Simulation summary

Calculations on a (100) slab of silver cadmium gallium selenide (AgCd2GaSe4) (space group I-42m) (12.0 Å film) with MACE-MPA-0 (machine-learned potential) yield a surface energy γ of 0.46 J m⁻².

Calculations on a Sn atom occupying a Bi lattice site in sodium bismuth zirconium oxide (NaBiZr2O6) (space group R3) (1 in 4) with PBEsol yield a substitution energy of 0.46 eV.

With PBEsol, we obtain for B2Al8P2SbAs7 (space group Pm) a volume of 21.2 Å^3/atom.

With HISS, we obtain for SmRh2Ge2 (space group I4/mmm) a computed bandgap of 0.00 eV.

With PBEsol, we obtain for NaSr2O6I (space group Fm-3m) (remark: doubtful) a computed bandgap of 2.09 eV.

With HSE06, we obtain for a neutral P vacancy (site 4 of 4) in In4P2AsSb (space group Pm) (32-atom cell) (remark: doubtful) a net spin magnetic moment per cell of 0.000 Bohr magnetons and a highest spin magnetic moment among all atomic sites of 0.000 Bohr magnetons.

Calculations on a (100) slab of yttrium scandium nitride (Y2Sc5N7) (space group C2/m) (10.2 Å film) with HSE06 yield a surface energy γ of 1.40 J m⁻².

With HSE06, we obtain for a (11-20) slab of Hf2TaC2N (space group P3m1) (9.6 Å film) a computed bandgap of 0.00 eV.

With HSE06, we obtain for the (11-20) surface of MgCdHg2Te4 (space group R3m) (9.2 Å film) a surface energy γ of 0.20 J m⁻².

With r2SCAN+rVV10, we obtain for a Zn atom occupying a Pt lattice site (next to 3 Ag and 9 Pt) in Pt-Ag compound Pt3Ag2 (space group P-3m1) (1 in 21) a density of electronic states g(E) within roughly 0.4 eV on either side of the Fermi level of 0.672 states/eV per atom.

Calculations on vanadium telluride (V2Te3) (space group C2/m) with BEEF-vdW yield a computed bandgap of 0.00 eV.

Calculations on a Zn atom occupying a Cd lattice site in Li2CdGeO4 (space group Pmn21) (1 in 4) with PBEsol yield a R at 589 nm of 11.11 %, a refractive index n (λ = 589 nm) of 2.000, an optical constant k at λ = 589 nm of 0.000, a refractive index n (λ = 193 nm) of 1.924 and an optical constant k at λ = 193 nm of 0.550.

Calculations on a neutral S-site vacancy in tavorite-type HFeSO5 (32-atom cell) with r2SCAN+rVV10 (remark: not the ground state; doubtful) yield a computed maximum bandgap in the neighbourhood of the Fermi energy of 0.343 eV.

Calculations on RbGaP (space group C2/m) with PBEsol (remark: without LO-TO splitting) yield a highest optical phonon frequency at Γ of 285 cm^-1.

Calculations on a (10-10) slab of magnesium scandium boride (MgSc2B6) (space group P6/mmm) (18.6 Å film) with HSEsol (remark: doubtful) yield an E_vac − EF of 3.85 eV.

Calculations on the (100) surface of InAl2P2Sb (space group I-4m2) (8.2 Å film) with r2SCAN yield an electron affinity of 4.04 eV.

Calculations on Rh substituting for W in CaWO4 (space group I41/a) (12.5% Rh) with PBEsol+DMFT yield a largest screened d-shell local moment in the paramagnetic phase of 0.556 Bohr magnetons and a largest instantaneous d-electron local moment of 1.528 Bohr magnetons.

With rVV10, we obtain for a Cl atom occupying a S lattice site (site 4 of 7) in Hf3TaS7Se (space group P3m1) (1 in 28) (remark: doubtful: the average over energy may be far from the value at the Fermi level itself, and can even change the other way) a density of electronic states g(E) within roughly 0.4 eV on either side of the Fermi level of 0.188 states/eV per atom.

Calculations on a neutral Al-site vacancy (site 2 of 6) in Ru-Cu-Al compound Ru3CuAl6 (space group Amm2) (30-atom cell, from the pure elements) with MACE-MPA-0 (machine-learned potential) yield a defect formation enthalpy ΔHf of 1.51 eV.

Calculations on a Ni atom occupying a Si lattice site in cobalt aluminum silicide (CoAl6Si2) (space group P31m) (1 in 12) with r2SCAN yield a density of electronic states g(E) within roughly 0.4 eV on either side of the Fermi level of 0.253 states/eV per atom.

Calculations on a (001) slab of Pd-Ni-Al compound Pd6NiAl2 (about 12 Å thick ({110} on the underlying tetragonal axes), with Mg for the outermost Al) with r2SCAN (remark: doubtful) yield an E_vac − EF of 4.38 eV.

With r2SCAN, we obtain for the Fe-Ru-Co-Ni compound Fe3Ru5Co2Ni4 (space group Amm2) a magnetic moment per atom of 1.16 Bohr magnetons per atom.

Calculations on neutral Si on the Ge site in ordered Sn0.5Ge2Si0.5N4 (space group I-4) (28-atom cell, from the pure elements) with TM (remark: doubtful: it includes the strain energy of another functional's geometry) yield a defect formation enthalpy ΔHf of -2.33 eV.

Calculations on lithium copper silver chloride (LiCu2AgCl4) (space group I-4) with PBEsol yield a ΔEf of -0.77 eV atom⁻¹.

Calculations on the V-W-Ir compound V3WIr4 (space group Imm2) with HSE06 yield a computed bandgap of 0.00 eV.

Calculations on a (11-20) slab of ordered Cd0.75Zn0.25S (space group R3m) (10.1 Å film) with HSE06 yield a computed bandgap of 2.70 eV.

Calculations on a (001) slab of lanthanum orthotantalate (LaTaO4) (space group I41/a) (5.7 Å film) with r2SCAN yield a VBM depth below vacuum of 6.93 eV.

With HSE06, we obtain for the (10-11) surface of Pd2Ni2Zn3 (space group R-3m) (3.5 Å film) an E_vac − EF of 4.14 eV.

With TM, we obtain for a (100) slab of Mg-Ir-Zn compound MgIrZn2 (space group I-4m2) (3.8 Å film) (remark: doubtful) a density of electronic states g(E) within roughly 0.2 eV on either side of the Fermi level of 0.448 states/eV per atom.

With LDA, we obtain for the Ta-Co-Ni-Al compound Ta2Co5NiAl4 (space group I4/mmm) (remark: doubtful: it includes the strain energy of another functional's geometry) a ΔEf of -0.54 eV atom⁻¹.

With r2SCAN, we obtain for rubidium beryllium phosphide (RbBe4P3) (space group C2/m) a volume of 16.2 Å^3/atom.

With DD-r2SCANH, we obtain for a neutral O-site vacancy (next to 2 Be) in cesium beryllium oxide (Cs2BeO2) (space group C2/m) (30-atom cell) a computed maximum bandgap in the neighbourhood of the Fermi energy of 2.792 eV and a computed E_LUMO − E_HOMO of 2.656 eV.